Computed values

bare rutile GeO2(110), ordered monolayer of the amine C8H19N (R-NH2 → RNH2*, R = octyl), Γ = 4.2 molecules nm⁻², 3/cell
functional: BEEF-vdW on rev-vdW-DF2 geometries
remark: this kind of calculation missed its lab check; sensitive to the slab's thickness; such changes were mostly too negative; not every molecule is bonded to the surface
change in work function on coating (the step in the vacuum level, with no band bending): -2.81 eV

bond-breaking step that turns adsorbed CH2CHCHCO into adsorbed CH2CCHCO plus hydrogen adatom on Al/Ru-terminated RuAl(110)
functional: RPBE//rev-vdW-DF2
remark: not checked against measurements
reaction energy (each species adsorbed separately): 0.05 eV

wurtzite ZnO, H(i)–V(Zn) complex, N↑ − N↓ equivalent to 1 μB at q = 0 and 0 μB at q = -1
functional: DFT-HSE06
remark: such barriers missed their lab check, and real ones can be far lower
classical capture barrier from the configuration-coordinate curves (electron capture at charge 0): 0.23 eV

zinc blende BN, V(N)–Si(B) complex, charge -1, spin 1/2, about C1 symmetry, nucleus: B with 4 N at 1.55 to 1.57 Å, 2.48 Å from the atom with the most spin
functional: r²SCAN on HSE06 geometries
quadrupole coupling eQVzz/h of ¹¹B: -0.14 MHz
net spin on the atom (in its Voronoi cell): 0.016 electrons

4H-SiC, F(i)–F(C) complex, k configuration on the C sublattice, M(q = +2) = 0 μ_B, M(q = +1) = 1 μ_B
functional: DFT-r2SCAN
remark: from an extrapolated curve; such barriers missed their lab check, and real ones can be far lower
classical capture barrier from the configuration-coordinate curves (electron capture at charge +2): 0.67 eV

β-ZrF4(100) with one added ZrF4 unit, reaction Zr(CF3COO)3* + F* → ZrF(CF3COO)3(g) at the added Zr atom (originally bonded to 6 F), 1.54 nm² surface cell
functional: HSE06-D3(BJ)//r²SCAN+rVV10
remark: not checked against measurements
desorption energy of the etch product: 3.15 eV

interstitial H near the interfaces of the Si(110)/SiO2/HfO2 stack, 6.5 Å into Si, measured from interface 1, the upper (110) Si face in contact with SiO2, 2 Si bonds (q = +1), 1 Si bonds (q = -1)
functional: DFT-HSE06
remark: one site in one model; shallow levels aren't counted
stable charge with the Fermi level at the VBM of Si: 1 e
stable charge with the Fermi level at the CBM of Si: -1 e

a 3-atom Mg cluster on α-cristobalite SiO2(101) with 4.9 single silanols per nm², unreacted with the surface
functional: DFT-PBEsol
remark: the same calculation in r2SCAN+rVV10 missed its lab check; may include a change of the surface itself
energy of the heaped or upright form less the flat-lying form: 0.05 eV